Computed values

Task: estimate the GGA-PBEsol result for TaMoN2 (tantalum molybdenum nitride) in No. 164.
Answer: density of states within about 0.4 eV of the Fermi level 0.366 states/eV per atom

Task: estimate the HSE result for KIrAu3C6N6 in P312.
Answer: density of states within about 0.4 eV of the Fermi level 0.142 states/eV per atom